| compound | symmetry | system | functional | remark | calculated band gap Eg [eV] |
|---|---|---|---|---|---|
| AgAuF₄ | No. 140 | using the NaAuF₄ cell parameters | DFT (PBE) | doubtful | 0.87 |